monoclinic ordered Sn0.5Ge0.5SeS (C2, monoclinic)
functional: PBE+D3(BJ)
remark: doubtful: it includes the strain energy of another functional's geometry
formation energy referenced to the I-4 phases of SnGeS4 and SnGeSe4: 3.534 meV/atom